LDA gives tetragonal Pt5Mn4 (No. 139) a net magnetic moment μ of 0.00 μB per atom.
r2SCAN predicts that trigonal GaHfMgScB5 (No. 164) has an E_f of -0.70 eV/atom.